DFT results

Crystal & Space group & Method & Remark & Result \\
\hline
CaYGe2 & No. 38 & PET-OMAD-S (machine-learned potential) & - & formation energy -0.8 eV per atom \\
CuAlSTe & Cc, #9 & PBEsol & without LO-TO splitting & highest zone-center phonon frequency 411 cm⁻¹ \\